At the r2SCAN+rVV10 level, the (010) surface of Sc2HfS4 [Cmmm] shows a work function of 4.05 eV.
According to r2SCAN+rVV10, Ag1 Ga1 S4 Zn2 (102) [I-42m, No. 121] has an IP of 6.06 eV.
At the HSE06 level, Ge1 P4 Se8 [F-43m, No. 216] shows a computed minimum direct band gap of 1.33 eV and a bandgap calculated with spin–orbit coupling (SOC) of 0.57 eV.
According to r2SCAN, Ca2 Pd2 Si1 [Fdd2, No. 43] has a formation enthalpy of -0.83 eV/atom.
According to a constant relaxation time in r2SCAN with spin-orbit coupling, Ge1 Hf1 Ni1 [Pnma, No. 62] (temperature: 300, doping: 20) has a S (n-type, 10²⁰ cm⁻³, 300 K, constant τ) of -49 uV/K and a thermopower at 300 K for hole doping of 10²⁰ cm⁻³ within the constant scattering time approximation of -30 uV/K.
At the r2SCAN level, Al1 Ge1 In1 S1 [I2_12_12_1, No. 24] shows a shear modulus μ of 28 GPa and a Young's modulus E of 71 GPa.
According to r2SCAN, Na1 P2 Tc3 [C2/m, No. 12] has a magnetic moment of 0.00 μ_B/atom.
At the HSEsol level, In2 O7 V2 [Cm, No. 8] shows a volume of 13.0 Å^3/atom.